Computed values

1. TiSi [Pnma], free-standing 0.75 nm thick (001) film, 12 atomic layers, both faces Si/Ti-terminated and cut 1.13 Å above the next Si/Ti layer, 300 K, current along [010]: r2SCAN meta-GGA (remark: not checked against measurements; very sensitive to the Fermi level) ballistic conductance per width (Fermi level shifted by -0.2 eV) 5.46 G₀/nm, ballistic conductance per width (Fermi level shifted by -0.1 eV) 4.49 G₀/nm, ballistic conductance per width (Fermi level shifted by +0.1 eV) 2.50 G₀/nm, ballistic conductance per width (Fermi level shifted by +0.2 eV) 3.51 G₀/nm
2. RuSi [Pm-3m], free-standing 1.9 nm thick (100) film, 13 atomic layers, both faces Si-terminated, 300 K, current along [011]: RPBE on rescaled r2SCAN geometries (remark: not checked against measurements) ballistic conductance per width (Fermi level shifted by -0.2 eV) 14.3 G₀/nm, ballistic conductance per width (Fermi level shifted by -0.1 eV) 15.3 G₀/nm, ballistic conductance per width (Fermi level shifted by +0.1 eV) 14.1 G₀/nm, ballistic conductance per width (Fermi level shifted by +0.2 eV) 12.1 G₀/nm
3. AlRu [Pm-3m], unsupported (100) film with a thickness of 0.75 nm, made, 5 atomic layers thick, Al-terminated top and bottom, current in the [011] direction at 300 K: PBEsol on rescaled r2SCAN geometries (remark: not checked against measurements) ballistic conductance per width (Fermi level shifted by -0.2 eV) 6.04 G₀/nm, ballistic conductance per width (Fermi level shifted by -0.1 eV) 5.31 G₀/nm, ballistic conductance per width (Fermi level shifted by +0.1 eV) 4.33 G₀/nm, ballistic conductance per width (Fermi level shifted by +0.2 eV) 4.09 G₀/nm
4. TaN [P-6m2], unsupported (10-10) film with a thickness of 0.76 nm, made, asymmetric slab of 6 atomic layers, Ta-terminated top surface, T = 300 K, transport along [0001]: PBEsol + non-self-consistent spin-orbit coupling on rescaled r2SCAN geometries (remark: not checked against measurements) ballistic conductance per width 4.13 G₀/nm, ballistic conductance per cross-sectional area 0.421 ×10¹⁵ S/m², ratio to the bulk's ballistic conductance per area 28.3, ratio to the bulk's conductivity (at the same constant relaxation time) 25.1